Calculated properties

Ag2ZrSeS2 in C2/m by r²SCAN => electron density of states mass 3.2 m_e, effective density of conduction states at 300 K 1.4e+20 per cm³, distance to the next conduction band 0.21 eV, hole mass 0.80 m_e, hole density of states mass 1.6 m_e, effective density of valence states at 300 K 4.9e+19 per cm³
BeZnSi2P4 in #82 by r²SCAN => electron density of states mass 1.2 m_e, effective density of conduction states at 300 K 3.2e+19 per cm³, distance to the next conduction band 0.00 eV, hole mass 0.46 m_e, hole density of states mass 1.4 m_e, effective density of valence states at 300 K 4.3e+19 per cm³
RbSrGeCl5 in #15 by r²SCAN+rVV10 => electron density of states mass 3.4 m_e, effective density of conduction states at 300 K 1.6e+20 per cm³, distance to the next conduction band 0.04 eV, hole mass 3.0 m_e, hole density of states mass 9.3 m_e, effective density of valence states at 300 K 7.2e+20 per cm³
C24H22I6S6 in #2 by r²SCAN+rVV10 => electron density of states mass 7.9 m_e, effective density of conduction states at 300 K 5.6e+20 per cm³, distance to the next conduction band 0.76 eV, hole mass 2.5 m_e, hole density of states mass 3.4 m_e, effective density of valence states at 300 K 1.6e+20 per cm³
Na5BiSe4 in #71 by r²SCAN+rVV10 => electron density of states mass 0.97 m_e, effective density of conduction states at 300 K 2.4e+19 per cm³, distance to the next conduction band 1.06 eV, hole mass 0.92 m_e, hole density of states mass 3.5 m_e, effective density of valence states at 300 K 1.6e+20 per cm³
PbCuScSe2S in #63 by r²SCAN => electron density of states mass 3.4 m_e, effective density of conduction states at 300 K 1.6e+20 per cm³, distance to the next conduction band 0.00 eV, hole mass 0.99 m_e, hole density of states mass 1.9 m_e, effective density of valence states at 300 K 6.8e+19 per cm³
Cs3Pm2YS6 in C2/m by r²SCAN+rVV10 => electron density of states mass 1.2 m_e, effective density of conduction states at 300 K 3.3e+19 per cm³, distance to the next conduction band 0.54 eV, hole mass 1.1 m_e, hole density of states mass 1.9 m_e, effective density of valence states at 300 K 6.8e+19 per cm³
FrAu2As in Cmcm by r²SCAN+rVV10 => electron density of states mass 0.47 m_e, effective density of conduction states at 300 K 8.1e+18 per cm³, distance to the next conduction band 0.13 eV, hole mass 0.63 m_e, hole density of states mass 2.3 m_e, effective density of valence states at 300 K 9e+19 per cm³